First-principles data

r2SCAN meta-GGA predicts that Mn2TmGe2 [No. 139] has a per-atom electron population of the occupied Tm(5d) states of 2.1, a band center ε_5d − E_F of occupied Tm states of -2.99 eV, a per-atom electron population of the occupied Mn(3d) states of 5.7, a band center ε_3d − E_F of occupied Mn states of -3.08 eV, a per-atom electron population of the occupied Ge(4s) states of 1.4 and a band center ε_4s − E_F of occupied Ge states of -9.49 eV. r2SCAN+rVV10 predicts that C14H11FN2O3 [No. 9] has a per-atom electron population of the occupied N(2p) states of 3.2, an occupied N 2p band centre relative to the VBM of -4.26 eV, a per-atom electron population of the occupied F(2p) states of 5.2 and an occupied F 2p band centre relative to the VBM of -6.31 eV. r2SCAN meta-GGA gives InAuP2 [No. 12] a per-atom electron population of the occupied P(3p) states of 3.4 and a band center ε_3p − E_F of occupied P states of -4.23 eV. r2SCAN meta-GGA predicts that Cr3Al8 [C2/m] has a per-atom electron population of the occupied Cr(3d) states of 5.2, a band center ε_3d − E_F of occupied Cr states of -1.93 eV, a per-atom electron population of the occupied Al(3p) states of 2.2 and a band center ε_3p − E_F of occupied Al states of -4.06 eV.